r2SCAN run on MoO3-II (P21/m), Si substituting for O (site 3 of 3), 1 in 24 (remark: doubtful) finished: total spin moment per cell = 0.445 Bohr magnetons, largest atomic spin magnetic moment = 0.066 Bohr magnetons
MS2 run on KOsF6 (R-3), neutral F vacancy, 24-atom cell finished: total spin moment per cell = 8 Bohr magnetons, largest atomic spin magnetic moment = 2.199 Bohr magnetons
HSE06 run on GdNiBi intermetallic (F-43m, no. 216), neutral nickel self-interstitial, supercell of 24 atoms (remark: doubtful) finished: total spin moment per cell = 56.25 Bohr magnetons, largest atomic spin magnetic moment = 6.936 Bohr magnetons
r2SCAN run on alpha-nickel(II) molybdate, substitutional iridium on the molybdenum site (site 2 of 2), 1 of 4 replaced (remark: doubtful) finished: total spin moment per cell = 11 Bohr magnetons
TM run on cubic zinc monosulfide, substitutional rhenium on the zinc site, 25% Re-doped (remark: doubtful: the moment doesn't fit the electron count, so bands are partly filled on this k-mesh) finished: total spin moment per cell = 0.759 Bohr magnetons, largest atomic spin magnetic moment = 0.419 Bohr magnetons
PBEsol run on SrCuO6I (P312, no. 149), neutral oxygen self-interstitial, supercell of 27 atoms (remark: doubtful: two programs disagree under PBEsol) finished: total spin moment per cell = 6 Bohr magnetons, largest atomic spin magnetic moment = 0.915 Bohr magnetons
r2SCAN run on cristobalite-type germanium(IV) oxide (P4_12_12, no. 92), substitutional sodium on the germanium site, 1 of 8 replaced finished: total spin moment per cell = 1 Bohr magnetons, largest atomic spin magnetic moment = 0.444 Bohr magnetons
PBEsol run on K4OBr2 (I4/mmm), neutral K vacancy (14-fold site), 35-atom cell finished: total spin moment per cell = 1 Bohr magnetons, largest atomic spin magnetic moment = 0.180 Bohr magnetons
r2SCAN run on monoclinic disilver carbonate, substitutional platinum on the silver site, 1 of 12 replaced finished: total spin moment per cell = 1 Bohr magnetons, largest atomic spin magnetic moment = 0.392 Bohr magnetons
PBEsol run on RbBe4As3 (rubidium beryllium arsenide) (P4/mmm, no. 123), neutral vacancy on the arsenic sublattice (4-fold site), supercell of 32 atoms (remark: doubtful: the moment doesn't fit the electron count, so bands are partly filled on this k-mesh) finished: total spin moment per cell = 0.705 Bohr magnetons, largest atomic spin magnetic moment = 0.051 Bohr magnetons
PBEsol run on Mg3Zn5S5Se3 (Pm, no. 6), substitutional copper on the zinc site (site 4 of 5), 1 of 10 replaced (remark: doubtful: the moment doesn't fit the electron count, so bands are partly filled on this k-mesh) finished: total spin moment per cell = 0.556 Bohr magnetons, largest atomic spin magnetic moment = 0.173 Bohr magnetons
PBEsol run on Co2AsO4Cl (P2_1/m, no. 11), substitutional silicon on the arsenic site, 1 of 4 replaced finished: total spin moment per cell = 25 Bohr magnetons, largest atomic spin magnetic moment = 2.529 Bohr magnetons
vdW-DF-C09 run on MgCdZn4S6 (magnesium cadmium zinc sulfide) (R3, no. 146), neutral vacancy on the cadmium sublattice, supercell of 48 atoms (remark: doubtful: the moment doesn't fit the electron count, so bands are partly filled on this k-mesh) finished: total spin moment per cell = 1.403 Bohr magnetons, largest atomic spin magnetic moment = 0.269 Bohr magnetons
LMBJ run on CaP2O4H4 (C2/c, no. 15), neutral vacancy on the phosphorus sublattice, supercell of 44 atoms finished: total spin moment per cell = 1 Bohr magnetons, largest atomic spin magnetic moment = 0.296 Bohr magnetons
PBEsol run on BaSr2MgSi2O8 (P-3m1, no. 164), substitutional indium on the silicon site, 1 of 6 replaced finished: total spin moment per cell = 1 Bohr magnetons, largest atomic spin magnetic moment = 0.456 Bohr magnetons
r2SCAN run on wolframite-type scandium orthotantalate, substitutional chromium on the scandium site, 1 of 4 replaced finished: total spin moment per cell = 3 Bohr magnetons, largest atomic spin magnetic moment = 2.585 Bohr magnetons
HLE17 run on GdTaO4 (gadolinium orthotantalate) (P2/c, no. 13), substitutional lanthanum on the tantalum site, 1 of 4 replaced finished: total spin moment per cell = 26 Bohr magnetons, largest atomic spin magnetic moment = 6.673 Bohr magnetons
r2SCAN+D3(BJ) run on In2SeS (P6_3mc, no. 186), substitutional tin on the indium site (site 1 of 4), 1 of 24 replaced (remark: doubtful: the moment doesn't fit the electron count, so bands are partly filled on this k-mesh) finished: total spin moment per cell = 0.875 Bohr magnetons, largest atomic spin magnetic moment = 0.136 Bohr magnetons
r2SCAN+D3(BJ)-ATM run on Al5P3As2 (C2, no. 5), neutral vacancy on the phosphorus sublattice (site 2 of 2), supercell of 30 atoms finished: total spin moment per cell = 1 Bohr magnetons, largest atomic spin magnetic moment = 0.070 Bohr magnetons
WC run on Zn3Si3WO12 (R3), Ga substituting for Si, 1 in 6 finished: total spin moment per cell = 1 Bohr magnetons, largest atomic spin magnetic moment = 0.343 Bohr magnetons
MS0 run on MgZn7O8 (magnesium zinc oxide) (C2, no. 5), neutral vacancy on the zinc sublattice (site 4 of 4), supercell of 32 atoms finished: total spin moment per cell = 2 Bohr magnetons, largest atomic spin magnetic moment = 0.364 Bohr magnetons
LDA run on Ga7P3As4 (R3m, no. 160), neutral vacancy on the gallium sublattice (site 5 of 7), supercell of 42 atoms (remark: doubtful) finished: total spin moment per cell = 0.001 Bohr magnetons, largest atomic spin magnetic moment = 0.000 Bohr magnetons
PBEsol run on hexagonal Gd2O2S (P-3m1), N substituting for O, 8.33% N finished: total spin moment per cell = 83 Bohr magnetons, largest atomic spin magnetic moment = 6.776 Bohr magnetons
LDA run on CaSnO3 (calcium metastannate) (P2_1/c, no. 14), neutral vacancy on the calcium sublattice, supercell of 40 atoms finished: total spin moment per cell = 2 Bohr magnetons, largest atomic spin magnetic moment = 0.425 Bohr magnetons
BEEF-vdW run on Cs4CdZnPb2 (C2/m), Au substituting for Cd, 1 in 4 (remark: doubtful: the moment doesn't fit the electron count, so bands are partly filled on this k-mesh) finished: total spin moment per cell = 0.762 Bohr magnetons, largest atomic spin magnetic moment = 0.076 Bohr magnetons
r2SCAN run on Ni4ZnO5 (nickel zinc oxide) (C2/m, no. 12), neutral vacancy on the oxygen sublattice (next to 4 Ni and 2 Zn), supercell of 30 atoms (remark: not the ground state) finished: total spin moment per cell = 22.07 Bohr magnetons, largest atomic spin magnetic moment = 1.681 Bohr magnetons
r2SCAN+D3(BJ) run on Ba3Ga3Si2TaO14 (P321), Ge substituting for Ga, 1 in 6 finished: total spin moment per cell = 1 Bohr magnetons, largest atomic spin magnetic moment = 0.179 Bohr magnetons
SOGGA run on CsCuS (cesium copper sulfide) (Cmcm, no. 63), substitutional phosphorus on the sulfur site, 1 of 12 replaced finished: total spin moment per cell = 0.999 Bohr magnetons, largest atomic spin magnetic moment = 0.227 Bohr magnetons
HSE06 run on SnSe (stannous selenide), substitutional gallium on the tin site in a sheet, 1 of 18 replaced (remark: doubtful) finished: total spin moment per cell = 1 Bohr magnetons
HSE06 run on LiMnSb (lithium manganese antimonide) (P4/nmm, no. 129), neutral vacancy on the antimony sublattice, supercell of 24 atoms (remark: doubtful) finished: total spin moment per cell = 0.000 Bohr magnetons, largest atomic spin magnetic moment = 4.451 Bohr magnetons
PBEsol run on Ga4Al4P7As (R3m, no. 160), neutral vacancy on the gallium sublattice (site 3 of 4), supercell of 48 atoms (remark: doubtful) finished: total spin moment per cell = 0.230 Bohr magnetons, largest atomic spin magnetic moment = 0.035 Bohr magnetons
r2SCAN+rVV10 run on zinc-blende GaN (F-43m), Rh substituting for Ga, 1 in 16 finished: total spin moment per cell = 2 Bohr magnetons, largest atomic spin magnetic moment = 1.084 Bohr magnetons